{"compound": "reaction Ni(EtCp)2* → Ni(cyclo[C(CHCH3)CHCHCHCH])(EtCp)* + H* on Ni/Si-terminated NiSi(111) precovered with 2.6 N(CH3)2 per nm²", "system": "lateral cell area: 1.54 nm²", "method": "RPBE//rev-vdW-DF2", "remark": "the reactant is unbound in this method, so this means little", "activation barrier from the adsorbed reactant [eV]": 1.02}
{"compound": "the reaction CH3CH(CH3)NCHCH3* → CH3CH(CH3)NCCH3* + H* on Al-terminated NiAl(100)", "method": "RPBE//rev-vdW-DF2", "activation barrier from the adsorbed reactant [eV]": 0.42, "energy of the transition state relative to the gas-phase reactant [eV]": -0.69}
{"compound": "reaction Al(C2H5)(Cp)* → Al(Cp)* + C2H5* on Al/Ru-terminated RuAl(110)", "method": "RPBE//rev-vdW-DF2", "remark": "an adsorbate's ring lies on the surface, and has nearly left its metal", "activation barrier from the adsorbed reactant [eV]": 0.77}
{"compound": "dissociation of adsorbed H2O2 into adsorbed OOH and H on Cl-precovered Ir(111) (7.8 Cl atoms per nm²)", "system": "lateral cell area: 1.03 nm²", "method": "RPBE//rev-vdW-DF2", "remark": "the layer rearranges into a higher form than its reference, and a lower one may exist; the search may have missed a lower arrangement of the layer; a reactant or product has no intact minimum; the reactant is unbound in this method, so this means little", "activation barrier from the adsorbed reactant [eV]": 1.07}
{"compound": "BHF2(a) → BHF(a) + F(a) on the Rh(100) facet", "method": "optB88-vdW//rev-vdW-DF2", "remark": "the same calculation in rev-vdW-DF2 missed its lab check; the path may rise further; only an estimate, as no saddle converged; further bonds break past the saddle; the top lies below the separated reactants or products", "activation barrier from the adsorbed reactant [eV]": 0.00, "energy of the transition state relative to the gas-phase reactant [eV]": -0.14}
{"compound": "decomposition of surface-bound CH3OH to surface-bound CH3O and H on Mo(321) with 3.0 coadsorbed (CH3)3CN per nm²", "system": "lateral cell area: 1.67 nm²", "method": "r²SCAN+rVV10//rev-vdW-DF2", "remark": "the same calculation in rev-vdW-DF2 missed its lab check on clean surfaces' barriers; the layer has a lower arrangement that the search missed; the search may have missed a lower arrangement of the layer", "activation barrier from the adsorbed reactant [eV]": 0.37, "reverse activation barrier from the separately adsorbed products [eV]": 2.31}
{"compound": "elementary step SiF3CH3* → CH3* + SiF3* over Mo/Si-terminated MoSi2(110) (tetragonal phase)", "method": "RPBE//rev-vdW-DF2", "remark": "DFT didn't follow the whole path; the reactant is unbound in this method, so this means little", "activation barrier from the adsorbed reactant [eV]": 1.27}
{"compound": "the reaction Al(C2H5)2(Cp)* → Al(C2H5)2* + (Cp)* on Al/Rh-terminated RhAl(110)", "method": "RPBE//rev-vdW-DF2", "remark": "an adsorbate's ring lies on the surface, and has nearly left its metal", "activation barrier from the adsorbed reactant [eV]": 0.54}
{"compound": "CH3CH(a) → CH3C(a) + H(a) on the Al-terminated (10-11) face of Ni2Al3", "method": "rev-vdW-DF2", "remark": "this method missed its lab check", "activation barrier from the adsorbed reactant [eV]": 1.36}
{"compound": "decomposition of SiF4* to SiF3* + F* on Ru/Si-terminated RuSi(110) in the CsCl structure type, preloaded with 12.3 F/nm²", "system": "lateral cell area: 0.97 nm²", "method": "optB88-vdW//rev-vdW-DF2", "remark": "the same calculation in rev-vdW-DF2 missed its lab check on clean surfaces' barriers; the surface itself rearranges; the layer rearranges into a lower form than its reference; an adsorbed state may be short-lived; the layer has a lower arrangement that the search missed; counts from the reactant's rearranged layer; may include a further rebuilding of the surface", "activation barrier from the adsorbed reactant [eV]": 2.25}
{"compound": "Al(CH3)ClI(ads) → Al(CH3)Cl(ads) + I(ads) on Al/Cu-terminated η2-CuAl(001) in the b < c < a axis setting", "method": "optB88-vdW//rev-vdW-DF2", "remark": "the same calculation in rev-vdW-DF2 missed its lab check", "activation barrier from the adsorbed reactant [eV]": 0.41, "energy of the transition state relative to the gas-phase reactant [eV]": -1.80}
{"compound": "the reaction HI* → H* + I* on Ru(0001) precovered with 6.9 CH3 per nm²", "system": "1.02 nm² cell", "method": "r²SCAN+rVV10//rev-vdW-DF2", "remark": "the same calculation in rev-vdW-DF2 missed its lab check on clean surfaces' barriers; the saddle has no imaginary mode on a rigid slab; the saddle is mainly another motion than the bond's breaking", "activation barrier from the adsorbed reactant [eV]": 0.21, "reverse activation barrier from the separately adsorbed products [eV]": 2.53}
{"compound": "the reaction SiFCH3* → SiCH3* + F* on Co/Si-terminated CoSi2(110)", "method": "rev-vdW-DF2", "remark": "this method missed its lab check", "activation barrier from the adsorbed reactant [eV]": 0.61}
{"compound": "reaction Zr(CH3O)(MeCp)2* → Zr(CH3O)(MeCp)* + (MeCp)* on Si-terminated ZrSi2(021) (axes c < a < b)", "method": "RPBE//rev-vdW-DF2", "remark": "a much lower path may exist", "activation barrier from the adsorbed reactant [eV]": 1.30}
{"compound": "reaction Cu(P(CH3)3)(Cp)* → Cu(Cp)* + P(CH3)3* on Al-terminated θ-CuAl2(001) precovered with 21.9 Cu per nm²", "system": "lateral cell area: 1.83 nm²", "method": "r²SCAN+rVV10//rev-vdW-DF2", "remark": "the same calculation in rev-vdW-DF2 missed its lab check on clean surfaces' barriers; an adsorbate's ring lies on the surface, and has nearly left its metal; it may split as it lands; the layer has a lower arrangement that the search missed; the layer is metastable", "activation barrier from the adsorbed reactant [eV]": 0.14}
{"compound": "dissociation of SiOC(CH3)(CHC(CH3)(O))* into acac* and Si* on Pt(111)", "system": "acac: acetylacetonate", "method": "optB88-vdW//rev-vdW-DF2", "remark": "the same calculation in rev-vdW-DF2 missed its lab check", "activation barrier from the adsorbed reactant [eV]": 0.88}